DFT results

* InAl₃As₄ (space group P4̄3m), vanadium-for-indium substitution, atomically ordered alloy: DFT (r2SCAN) shortest V–As bond length, q = +1 2.45 Å, displacement of V from the lattice site in charge state +1 0.02 Å, shortest V–As bond length, q = 0 2.49 Å, displacement of V from the lattice site in charge state 0 0.01 Å, shortest V–As bond length, q = -1 2.51 Å, displacement of V from the lattice site in charge state -1 0.12 Å